Formula	Space group	System	Functional	Remark	Result
orthorhombic Co2Ni3As2	#72	-	r2SCAN	-	formation energy from the elements -0.1 eV atom⁻¹
Ti2MnFeRh2Al2	P-4m2	neutral Al vacancy, 32-atom cell	r2SCAN	doubtful	average outward displacement of the defect's nearest neighbors -0.071 Å; largest displacement of a host atom 0.209 Å
Sn3SiO8	Immm	neutral O interstitial, 36-atom cell	DD-RSH-CAM	-	calculated largest energy gap near the Fermi level 5.072 eV; calculated highest occupied to lowest unoccupied eigenvalue gap 5.072 eV
tetragonal Sc2Rh5GaB2	#127	C on the B site, 1 in every 8 substituted	HSE06	-	density of states within about 0.4 eV of the Fermi energy 0.168 states/eV per atom
Hf5CuSb3	P63/mcm	-	r2SCAN	-	density of states within about 0.4 eV of the Fermi energy 0.504 states/eV per atom
triclinic MnFe2Co2	#2	-	MEAM (force field)	-	transverse elastic wave velocity in the polycrystal 2.837 km/s; Debye temperature from elastic wave velocities 419.5 K
trigonal Nb4Mo3Ru2(10-10) surface	#164	slab thickness = 7.7 Å	rVV10	doubtful: it includes the strain energy of another functional's geometry	surface formation energy 2.9 J m-2
Sc5ZrIn4	P4/mmm	(110) surface, 9.3 Å film	vdW-DF3-opt1	-	work function φ 3.9 eV
Mn2Pt5Zn	-	(100)-oriented slab, film thickness ~8 Å, {110}-oriented with respect to the parent cubic axes	BEEF-vdW	-	density of states within about 0.2 eV of the Fermi energy 0.677 states/eV per atom; spin polarisation in the vicinity of the Fermi level 8.06 %; highest spin magnetic moment among all atomic sites 4.029 μB
Sc2Ag3Ga2	Cmmm	-	MACE-MPA-0 (machine-learned potential)	-	lowest q = 0 optical phonon frequency ν_opt (minus sign if imaginary) 59.35 cm^-1
orthorhombic AgAuSn2Sb2	#29	-	PET-MAD-S 1.6 (machine-learned potential)	doubtful: the cell and its end members may not have kept one structure	mixing energy relative to AuSnSb and AgSnSb in the Pbca structure 23.55 meV atom⁻¹
Pd5Ag3	Fmmm	-	HSE06	-	density of states within about 0.2 eV of the Fermi energy 0.416 states/eV per atom
monoclinic Zr2TiMoC4	#12	neutral Ti-site vacancy, supercell size: 32 atoms	PBEsol	-	density of states within about 0.4 eV of the Fermi energy 0.281 states/eV per atom
Rb2NaMnF6	-	(100)-oriented slab, t ≈ 12 Å, outermost F atoms replaced with H	HSE12	-	CBM depth below vacuum 4.8 eV
chalcopyrite CdSnAs2	#122	S on the As site, 1 in every 20 substituted	r²SCAN+SOC	doubtful: it includes the strain energy of another functional's geometry	ΔE_sub -0.2 eV
Rb2OsF6	Fm-3m	(111) surface, 14.9 Å film	LDA	doubtful: it includes the strain energy of another functional's geometry	surface formation energy 0.1 J m-2
Ca3VN3	Cmcm	Cd substituting for V, 1 in 4	LDA	-	total magnetic moment per cell 1 μB; highest spin magnetic moment among all atomic sites 0.543 μB
orthorhombic AgSbS2(010) surface	#62	slab thickness = 9.6 Å	r2SCAN	-	VBM depth below vacuum 5.7 eV
tetragonal Co3Ga(100) surface	#139	slab thickness = 5.4 Å	PBEsol	-	density of states within about 0.2 eV of the Fermi energy 1.530 states/eV per atom; spin polarisation in the vicinity of the Fermi level -70.65 %; highest spin magnetic moment among all atomic sites 1.768 μB
CaC2-type CeC2(110) surface	-	slab thickness = 13.1 Å	PBEsol	-	surface formation energy 0.9 J m-2
tetragonal Zr3Pd2In(110) surface	#123	slab thickness = 8.9 Å	r²SCAN+rVV10	-	surface formation energy 1.6 J m-2
cubic NiSb2(001) surface	#205	slab thickness = 6.2 Å	BEEF-vdW	-	work function φ 4.6 eV
trigonal GeSi3C3Sn	#156	neutral Ge self-interstitial, supercell size: 48 atoms	r2SCAN	doubtful: the cells may differ in a second way, such as a distortion that only some of them made, so their differences needn't come from the stated change	density of states within about 0.4 eV of the Fermi energy 0.103 states/eV per atom
trigonal CoPdCuSn	#156	-	PBEsol	-	mean atomic volume 16 A^3/atom